monoclinic BaMnGaF7 in C2/c by r²SCAN => magnetization M 0.00 Bohr magnetons per atom
cubic Ca3FeScSi3O12 in Ia-3 by r²SCAN+U => density 3.68 g cm⁻³, signed distance to the hull of all other phases (positive above) 2 meV atom⁻¹
monoclinic Zr3NbC4 in C2/m, neutral point defect V_C by PBEsol => net moment change per monovacancy (ΔM_vac) 0.00 μB
orthorhombic Y2MgGe2 in Cmmm by r²SCAN => E_form -0.70 eV/atom
Aurivillius-phase calcium bismuth tantalate in Cmc21 by G0W0 from r²SCAN => calculated Eg (G0W0) 4.72 eV
rhombohedral NiPt7N16 in R-3 by r²SCAN => bulk modulus B0 305 GPa
rhombohedral Pt15Sc16RhO56 in R-3m by r²SCAN (remark: the magnetic order is undecided) => magnetization M 0.01 Bohr magnetons per atom
PbSbO2Cl in Cmcm by DD-r²SCANH with spin-orbit coupling => calculated bandgap 3.25 eV
monoclinic Cs16Hg7CdI8Br24 in Cm by HSEsol => atomic volume 42.7 Å³/atom
La2Rh5B4 in Fmmm, (010) surface by PET-MAD, on structures that it relaxed and DFT didn't (remark: on (010), with the saddle 2.13 eV below the gas) => energy barrier for dissociating gaseous N2 on the surface from a machine learning force field (MLFF), with structures optimised by the same model 0.00 eV
cubic Fe15Ir in Pm-3m, point defect O_i by r²SCAN => V(host + one O atom) − V(host) 11.5 Å^3, M_tot(host cell + one O atom) − M_tot(host cell) 1.08 μB
KCu4S4 in P-3m1 by r²SCAN => E_form -0.49 eV/atom